Calculated properties

Sn2GeSi (space group Ama2), neutral Ge interstitial, 32-atom cell | optPBE-vdW | average DOS within approximately ±0.4 eV of the Fermi level 0.193 states/eV per atom
LaAl4 (space group I4/mmm), neutral Al vacancy (5-fold site), 25-atom cell | r2SCAN+rVV10 | average DOS within approximately ±0.4 eV of the Fermi level 0.424 states/eV per atom